r²SCAN+rVV10 run on initially bare Si(111), with adatoms and rest atoms (2×2), after adsorbing 5.2 I per nm², 1.53 nm² cell (remark: a rebuilt layer, which a real surface needn't reach; from a provisional projection) finished: mean ICOHP in the starting surface of the silicon–silicon back bonds that remain intact, surface Si subsequently bonded to 1 added I = -4.93 eV, final-state average ICOHP of the unbroken back bonds to Si of surface Si atoms having 1 added I neighbours = -5.08 eV